Calculated properties

When an In atom (bonded to 6 O; 3.74 Å from the defect) at an O vacancy with one H 2.6 Å away (charge -1; as H on metal; the missing O was bonded to 3 In and 1 Zn; the metals nearest to the vacant site are In at 1.8 Å, Zn at 2.3 Å, In at 2.3 Å, In at 2.6 Å and Zn at 2.8 Å) in amorphous InGaZnO_x (In/Ga/Zn molar ratio 2/1/3) is calculated with DFT (r2SCAN) (remark: not checked against measurements; a learned potential made the glass; it may ionize in a larger cell; metals trap two of the electrons, and in HSE06 such forms are almost never as stable as charge +1; without the cell's charged background, about 0.2 eV higher per unit of positive charge; with the core hole its sign may differ), the initial-state contribution to the In 1s binding energy shift from the average over In atoms in the defect-free film is -0.29 eV and the initial-state In 1s core-level binding energy shift relative to the same atom in the defect-free structure is -0.41 eV.

When an In atom (bonded to 5 O; 3.78 Å from the defect) at interstitial H (charge +1; as a hydroxyl; nearest metals Ga at 2.4 Å, In at 2.6 Å, In at 2.7 Å, Zn at 2.8 Å and In at 3.0 Å) in amorphous InGaZnO_x (In/Ga/Zn molar ratio 3/1/1) is calculated with DFT (r2SCAN) (remark: not checked against measurements; a learned potential made the glass; without the cell's charged background, about 0.2 eV higher per unit of positive charge; with the core hole its sign may differ), the initial-state contribution to the In 1s binding energy shift from the average over In atoms in the defect-free film is 0.48 eV and the initial-state In 1s core-level binding energy shift relative to the same atom in the defect-free structure is 0.01 eV.

When an In atom (bonded to 5 O; 2.68 Å from the defect) at interstitial H (charge +1; as a hydroxyl; nearest metals Zn at 2.4 Å, Zn at 2.5 Å, In at 2.7 Å, In at 2.7 Å and Zn at 3.0 Å) in In-Zn-O in the amorphous phase (In:Zn at. ratio 1:2) is calculated with DFT (r2SCAN) (remark: not checked against measurements; a learned potential made the glass; without the cell's charged background, about 0.2 eV higher per unit of positive charge; with the core hole its sign may differ), the initial-state contribution to the In 1s binding energy shift from the average over In atoms in the defect-free film is 0.24 eV and the initial-state In 1s core-level binding energy shift relative to the same atom in the defect-free structure is -0.03 eV.

We ran DFT (r2SCAN) on an In atom (bonded to 6 O; to 5 O without the defect; 3.26 Å from the defect) at an O vacancy (charge +2; the missing O was bonded to 3 In and 1 Ga; nearest metals In at 2.2 Å, Ga at 2.2 Å, In at 2.3 Å, In at 2.5 Å and In at 3.3 Å) in In-Ga-O in the amorphous phase (In:Ga at. ratio 3:1) (remark: not checked against measurements; a learned potential made the glass; the structure isn't a minimum in HSE06; without the cell's charged background, about 0.2 eV higher per unit of positive charge; with the core hole its sign may differ) and found that its initial-state contribution to the In 1s binding energy shift from the average over In atoms in the defect-free film is 0.04 eV and its initial-state In 1s core-level binding energy shift relative to the same atom in the defect-free structure is 0.07 eV.

When an In atom (bonded to 5 O; 3.93 Å from the defect) at an O vacancy (charge +2; the missing O was bonded to 3 In and 1 Zn; nearest metals Zn at 2.0 Å, In at 2.4 Å, In at 2.5 Å, In at 2.6 Å and In at 3.3 Å) in In-Zn-O in the amorphous phase (In:Zn at. ratio 2:1) is calculated with DFT (r2SCAN) (remark: not checked against measurements; a learned potential made the glass; without the cell's charged background, about 0.2 eV higher per unit of positive charge; with the core hole its sign may differ), the initial-state contribution to the In 1s binding energy shift from the average over In atoms in the defect-free film is 0.06 eV and the initial-state In 1s core-level binding energy shift relative to the same atom in the defect-free structure is 0.20 eV.

We ran DFT (r2SCAN) on an In atom (bonded to 5 O; 2.82 Å from the defect) at an O vacancy holding one H (charge +1; as H on metal; the missing O was bonded to 3 In and 1 Ga; nearest metals Ga at 1.7 Å, In at 2.4 Å, In at 2.4 Å, In at 2.8 Å and Zn at 3.5 Å) in amorphous InGaZnO_x (In/Ga/Zn molar ratio 5/1/6) (remark: not checked against measurements; a learned potential made the glass; without the cell's charged background, about 0.2 eV higher per unit of positive charge; with the core hole its sign may differ) and found that its initial-state contribution to the In 1s binding energy shift from the average over In atoms in the defect-free film is -0.04 eV and its initial-state In 1s core-level binding energy shift relative to the same atom in the defect-free structure is 0.18 eV.

When an In atom (bonded to 5 O; 3.32 Å from the defect) at interstitial H (charge -1; as H on metal; nearest metals Ga at 1.9 Å, In at 1.9 Å, Ga at 3.0 Å, Ga at 3.2 Å and Ga at 3.3 Å) in amorphous InGaZnO_x (In/Ga/Zn molar ratio 2/3/1) is calculated with DFT (r2SCAN) (remark: not checked against measurements; a learned potential made the glass; usually not the lowest form at this charge; without the cell's charged background, about 0.2 eV higher per unit of positive charge; with the core hole its sign may differ), the initial-state contribution to the In 1s binding energy shift from the average over In atoms in the defect-free film is -0.14 eV and the initial-state In 1s core-level binding energy shift relative to the same atom in the defect-free structure is -0.03 eV.

We ran DFT (r2SCAN) on an In atom (bonded to 6 O; 2.76 Å from the defect) at interstitial H (charge +1; as a hydroxyl; nearest metals In at 2.6 Å, Ga at 2.6 Å, In at 2.7 Å, In at 2.8 Å and In at 3.5 Å) in In-Ga-O in the amorphous phase (In:Ga at. ratio 2:1) (remark: not checked against measurements; a learned potential made the glass; without the cell's charged background, about 0.2 eV higher per unit of positive charge; with the core hole its sign may differ) and found that its initial-state contribution to the In 1s binding energy shift from the average over In atoms in the defect-free film is 0.09 eV and its initial-state In 1s core-level binding energy shift relative to the same atom in the defect-free structure is 0.02 eV.

We ran DFT (r2SCAN) on an In atom (bonded to 4 O; to 6 O without the defect; 3.59 Å from the defect) at an O vacancy holding two H (charge 0; as two H on metals; the missing O was bonded to 2 In and 2 Ga; nearest metals Ga at 1.6 Å, Ga at 1.9 Å, In at 2.9 Å, In at 3.4 Å and In at 3.5 Å) in amorphous In-Ga-Zn oxide (In:Ga:Zn = 3:2:1) (remark: not checked against measurements; a learned potential made the glass; includes a lasting rearrangement of the glass; with the core hole its sign may differ) and found that its initial-state contribution to the In 1s binding energy shift from the average over In atoms in the defect-free film is 0.59 eV and its initial-state In 1s core-level binding energy shift relative to the same atom in the defect-free structure is 0.39 eV.

We ran DFT (r2SCAN) on an In atom (bonded to 5 O; 3.30 Å from the defect) at interstitial H (charge -1; as H on metal; nearest metals In at 1.9 Å, In at 2.0 Å, In at 2.8 Å, In at 3.0 Å and In at 3.3 Å) in amorphous In2O3 (remark: not checked against measurements; a learned potential made the glass; usually not the lowest form at this charge; without the cell's charged background, about 0.2 eV higher per unit of positive charge; with the core hole its sign may differ) and found that its initial-state contribution to the In 1s binding energy shift from the average over In atoms in the defect-free film is -0.03 eV and its initial-state In 1s core-level binding energy shift relative to the same atom in the defect-free structure is -0.31 eV.

We ran DFT (r2SCAN) on an In atom (bonded to 6 O; 3.75 Å from the defect) at an O vacancy (charge +2; the missing O was bonded to 3 In and 1 Zn; nearest metals In at 2.2 Å, In at 2.4 Å, In at 2.4 Å, Zn at 2.9 Å and Ga at 3.5 Å) in amorphous In-Ga-Zn oxide (In:Ga:Zn = 2:1:1) (remark: not checked against measurements; a learned potential made the glass; includes a lasting rearrangement of the glass; without the cell's charged background, about 0.2 eV higher per unit of positive charge; with the core hole its sign may differ) and found that its initial-state contribution to the In 1s binding energy shift from the average over In atoms in the defect-free film is -0.29 eV and its initial-state In 1s core-level binding energy shift relative to the same atom in the defect-free structure is 0.12 eV.

When an In atom (bonded to 5 O; 3.87 Å from the defect) at an O vacancy holding one H (charge +1; as H on metal; the missing O was bonded to 3 In; nearest metals In at 1.9 Å, In at 2.0 Å, In at 2.1 Å, In at 3.6 Å and In at 3.7 Å) in In-Zn-O in the amorphous phase (In:Zn at. ratio 5:1) is calculated with DFT (r2SCAN) (remark: not checked against measurements; a learned potential made the glass; without the cell's charged background, about 0.2 eV higher per unit of positive charge; with the core hole its sign may differ), the initial-state contribution to the In 1s binding energy shift from the average over In atoms in the defect-free film is 0.21 eV and the initial-state In 1s core-level binding energy shift relative to the same atom in the defect-free structure is -0.01 eV.

We ran DFT (r2SCAN) on an In atom (bonded to 6 O; 2.69 Å from the defect) at interstitial H (charge -1; as a hydroxyl; nearest metals Ga at 2.4 Å, Ga at 2.7 Å, In at 2.7 Å, Ga at 2.8 Å and In at 3.2 Å) in In-Ga-O in the amorphous phase (In:Ga at. ratio 1:5) (remark: not checked against measurements; a learned potential made the glass; it may ionize in a larger cell; metals trap two of the electrons, and in HSE06 such forms are almost never as stable as charge +1; without the cell's charged background, about 0.2 eV higher per unit of positive charge; with the core hole its sign may differ) and found that its initial-state contribution to the In 1s binding energy shift from the average over In atoms in the defect-free film is -0.18 eV and its initial-state In 1s core-level binding energy shift relative to the same atom in the defect-free structure is 0.11 eV.

When an In atom (with a share of the trapped electrons; neighbours O at 2.21, 2.22, 2.24 and 2.29 Å; nearest metal Ga at 2.71 Å; 1.19 Å from the defect) at an O vacancy (charge 0; the missing O was bonded to 1 In and 2 Ga; nearest metals In at 1.2 Å, Ga at 1.6 Å, Ga at 3.2 Å, Ga at 3.3 Å and Ga at 3.4 Å) in amorphous InGaZnO_x (In/Ga/Zn molar ratio 1/4/1) is calculated with DFT (r2SCAN) (remark: not checked against measurements; a learned potential made the glass; includes a lasting rearrangement of the glass; with the core hole its sign may differ), the initial-state contribution to the In 1s binding energy shift from the average over In atoms in the defect-free film is 0.13 eV and the initial-state In 1s core-level binding energy shift relative to the same atom in the defect-free structure is 0.09 eV.

When an In atom (with a share of the trapped electrons; neighbours O at 2.13, 2.18, 2.24 and 2.39 Å; nearest metal Ga at 2.73 Å; 1.68 Å from the defect) at an O vacancy (charge 0; the missing O was bonded to 2 In and 1 Ga; nearest metals Ga at 1.5 Å, In at 1.7 Å, In at 2.2 Å, Ga at 3.3 Å and Ga at 3.5 Å) in amorphous InGaZnO_x (In/Ga/Zn molar ratio 1/1/2) is calculated with DFT (r2SCAN) (remark: not checked against measurements; a learned potential made the glass; with the core hole its sign may differ), the initial-state contribution to the In 1s binding energy shift from the average over In atoms in the defect-free film is 0.27 eV and the initial-state In 1s core-level binding energy shift relative to the same atom in the defect-free structure is 0.25 eV.